Calculations on an Al atom (bonded to 3 O at 1.83 to 1.84 Å and 1 Al at 2.74 Å; 1.6 Å from the defect's centre; 4.3 Å into the amorphous Al2O3 from the interface at the Si face (0001) of 4H-SiC) at an O vacancy (charge 0; 2.9 Å into the amorphous Al2O3 from the interface at the Si face (0001) of 4H-SiC) in a stack of Al2O3 on 4H-SiC(0001) with HSE06 ΔSCF (remark: atoms' shifts narrowly missed their lab check; one small model of the interface; the frozen core made Al's shifts 12% off in test molecules) yield a core-level Al 2p binding-energy shift (relative to the same atom without the defect) of -1.05 eV.